Simulation summary

## zinc-blende BP (space group F-43m), W on B's site, charge -1, no free-carrier scattering, 1e20 defects/cm³
HSE06 (partly with r²SCAN force constants) + T-matrix and Boltzmann transport results
remark: the same calculation in r2SCAN missed its lab check on dopants that give free carriers; from a small supercell, whose images affect the defect strongly
phonon thermal conductivity at 300 K with mean free paths limited to 20 nm by boundary scattering: 25.7 W/(m·K)
phonon thermal conductivity at 300 K with mean free paths limited to 100 nm by boundary scattering: 53.2 W/(m·K)
phonon thermal conductivity at 300 K with mean free paths limited to 1000 nm by boundary scattering: 78.9 W/(m·K)